Simulation summary

With r²SCAN+rVV10, we obtain for Ta_4 supported on CH₃-passivated Si(111), every top-layer Si atom capped by a single CH₃ (lowest-energy isomer identified, without surface reaction) (remark: this method missed its lab check; includes a change of depth between the clusters; rests on an intact structure that is metastable against reacting with the surface) a fragmentation energy into adsorbed clusters of 2 and 2 atoms of 6.95 eV.